## H2Se on an initially clean (110) surface of NiAl, molecular adsorbate, areal density 1.08 nm⁻²
RPBE results
remark: at best metastable, as a reacted form is lower in r2SCAN+rVV10
shortest bond from adsorbate Se to surface Ni: 2.51 Å